Calculated properties

Task: estimate the r2SCAN+rVV10 result for the reaction As-As + HCl → As-Cl + H-As of one molecule with one As-As bond in As2Se3 in non-crystalline form (at one 2.48 Å bond picked as typical, with the attacked As bonded to 2 Se and 1 As, and the leaving As to 2 Se and 1 As at angles of 97° and 102° to the bond, at the transition state) (remark: a learned potential made the glass; the attacked bond doesn't fully break).
Answer: net Bader charge of the arsenic atom under attack 0.50 e, Bader charge q(As) of the leaving atom 0.43 e, partial charge (Bader) on the molecule's Cl -0.60 e and q_Bader(transferred H) 0.00 e